First-principles data

Compound, Symmetry, Method, Remark, Result
PbI2 (lead diiodide), "Fd-3m, No. 227", a search for surface states (r²SCAN+rVV10), may differ on a face or cut of like energy, calculated extension of empty surface states into the gap from the conduction band edge 0.32 eV; calculated in-gap extent of occupied surface states above the bulk VBM 0.14 eV; calculated total extent of surface states into the band gap 0.45 eV
As2BrCuFInO4, "P-1, No. 2", r²SCAN+rVV10, -, density 4.92 g/cm³; energy relative to competing phases 25 meV/atom; E_coh per atom 4.07 eV per atom
CsGe9Ni27Te18, "P-6m2, No. 187", r²SCAN+rVV10, -, density 6.06 g/cm³; energy relative to competing phases 52 meV/atom; E_coh per atom 4.15 eV per atom; D(EF) 0.50 per eV per atom
Ni3Pt2Rh, "C2/m, No. 12", r²SCAN, -, maximum on-site magnetic moment 1.00 μ_B; saturation magnetization 0.53 T; Fermi-level spin polarization magnitude 41 %; ferromagnetic stabilization energy relative to the lowest competing magnetic order 43 meV per magnetic atom
SrY4Si3O13, P-6, r²SCAN, -, cell volume per atom 12 Å³/atom
C5Ta4Ti, "I4/m, No. 87", r²SCAN, -, net spin moment 0.0 μB per atom
Bi2CdO4, "I4/mmm, No. 139", r²SCAN, -, density 8.25 g/cm³; energy relative to competing phases 101 meV/atom; E_coh per atom 3.58 eV per atom
AgK2SbTe3, "P213, No. 198", r²SCAN+rVV10, -, heat of formation -0.6 eV per atom
Be2GeN4Si, "I-4, No. 82", r²SCAN, -, high-frequency dielectric constant ε∞ (r2SCAN) 4.60
O6ReTa, "P21, No. 4", r²SCAN, -, heat of formation -2.3 eV per atom
Cu2ZnSiS4 (copper zinc silicon sulfide), "P-421m, No. 113", r²SCAN, -, bulk modulus B 86 GPa
Au2Ba2Si, "Cmcm, No. 63", r²SCAN, -, shear modulus G 16 GPa; Young's modulus E 41 GPa